perovskite-phase BaZrO₃ with 1 bismuth and 1 lithium co-substituted for barium in every 8 formula units, most stable configuration found, fully relaxed, P4mm symmetry, pseudocubic a ≤ b ≤ c | PBEsol on r²SCAN+rVV10 geometries (remark: not checked against measurements) | mean Born effective charge of Li along a: 1.18 e | mean Born effective charge of Li along b: 1.18 e | mean Born effective charge of Li along c: 0.99 e | mean Born effective charge of Zr along a: 5.85 e | mean Born effective charge of Zr along b: 5.85 e | mean Born effective charge of Zr along c: 6.04 e